With PET-OMat-S (machine-learned potential), we obtain for Hf₂NiV₃ (R3̄m, #166) a polycrystalline shear modulus in the Voigt-Reuss-Hill approximation of 55.72 GPa, a Young's modulus (Voigt–Reuss–Hill average) of 147.9 GPa, an elastic stiffness constant C11 of 197.5 GPa, an elastic stiffness constant C12 of 105.8 GPa, an elastic stiffness constant C13 of 110.1 GPa and an elastic stiffness constant C33 of 239.8 GPa.